interstitial C at the asymmetric 48.9° grain boundary (1 -4 0)/(-10 -2 7) (Σ51) in bcc Mo, site ranked 64 of 123 from the most stable by a learned potential, 0.81 solute atoms per nm²
functional: PBEsol + Landauer transport
remark: the same calculation in r2SCAN missed its lab check on pure metals' clean boundaries
additional specific resistance due to the solute: 0.035 fΩ m²
resistance–area product (RA): 1.02 fΩ m²
average reflection probability R for electrons incident from the (1 -4 0) grain: 57.1 %
average reflection probability R for electrons incident from the (-10 -2 7) grain: 54.9 %
area-normalised Landauer conductance, G/A: 0.5508 ×10¹⁵ S/m²

S at the (10-12)[1-210] symmetric tilt boundary in hexagonal close-packed Ru, dopant on Ru site, 5.84 dopant atoms/nm²
functional: PBEsol + Landauer transport
remark: the same calculation in r2SCAN missed its lab check on pure metals' clean boundaries; may not be converged
additional specific resistance due to the solute: -0.061 fΩ m²
resistance–area product (RA): 0.483 fΩ m²
1 − T̄ (T̄ = mean electron transmission probability): 45.5 %
area-normalised Landauer conductance, G/A: 0.9437 ×10¹⁵ S/m²

Ti in the Σ = 5 (210) symmetric tilt boundary of fcc Rh, tilt axis [001], dopant on Rh site, 3.1 dopant atoms/nm²
functional: r²SCAN + Landauer transport
remark: this method missed its lab check on pure metals' clean boundaries; may not be converged
additional specific resistance due to the solute: 0.167 fΩ m²
resistance–area product (RA): 0.476 fΩ m²
1 − T̄ (T̄ = mean electron transmission probability): 52.8 %
area-normalised Landauer conductance, G/A: 1.111 ×10¹⁵ S/m²

H at the Σ17 (410)[001] symmetric tilt grain boundary in fcc Cu, at interstitial sites, 1.26 atoms nm⁻² of solute
functional: LAK + Landauer transport
remark: the same calculation in r2SCAN missed its lab check on pure metals' clean boundaries; may not be converged
additional specific resistance due to the solute: 0.024 fΩ m²
resistance–area product (RA): 0.158 fΩ m²
1 − T̄ (T̄ = mean electron transmission probability): 15.1 %
area-normalised Landauer conductance, G/A: 0.9606 ×10¹⁵ S/m²

C in the Σ = 5 (310) symmetric tilt boundary of fcc Ir, tilt axis [001], at interstitial sites, 1.07 atoms nm⁻² of solute
functional: r²SCAN + Landauer transport
remark: this method missed its lab check on pure metals' clean boundaries; may not be converged
additional specific resistance due to the solute: -0.011 fΩ m²
resistance–area product (RA): 0.778 fΩ m²
1 − T̄ (T̄ = mean electron transmission probability): 61.4 %
area-normalised Landauer conductance, G/A: 0.7891 ×10¹⁵ S/m²